PBEsol run on RbFeF6 (No. 166) finished: formation energy = -2.19 eV/atom
PBEsol run on TiV2CN2 (No. 107) finished: formation energy = -1.20 eV/atom
HSE06 run on YNi4Ga (No. 65) finished: formation energy = -0.46 eV/atom
BEEF-vdW run on Sn2ZnO3 (C2/m) finished: formation energy = -1.13 eV/atom
HSE06 run on NiCuAl2 (Cm) (remark: doubtful: it includes the strain energy of another functional's geometry) finished: formation energy = -0.42 eV/atom
TM run on MgHfIrTl (F-43m) finished: formation energy = -0.22 eV/atom
r2SCAN run on CuAlS2 (copper aluminum disulfide) (No. 84) finished: formation energy = -0.83 eV/atom
r2SCAN run on TiSi2S6 (No. 162) finished: formation energy = -0.76 eV/atom
rSCAN run on Sc6AlGaN2 (No. 225) (remark: doubtful: it includes the strain energy of another functional's geometry) finished: formation energy = -1.27 eV/atom
HSE06 run on CaVNiAs2 (No. 119) (remark: doubtful: it includes the strain energy of another functional's geometry) finished: formation energy = -0.83 eV/atom
BEEF-vdW run on MgCdGe2P4 (I-4) finished: formation energy = -0.22 eV/atom
PET-OMAD-S (machine-learned potential) run on ScAgZrS4 (Imma) finished: formation energy = -1.44 eV/atom
PBEsol run on HfTiGe2C4 (No. 156) finished: formation energy = 0.23 eV/atom
LDA run on Ga2AlN2P (No. 156) (remark: doubtful: it includes the strain energy of another functional's geometry) finished: formation energy = -0.58 eV/atom
HSE06 run on Ga5Sb3Se3 (Pmm2) finished: formation energy = -0.42 eV/atom
PET-MAD-S 1.6 (machine-learned potential) run on AuCuBr6 (R-3) finished: formation energy = -0.28 eV/atom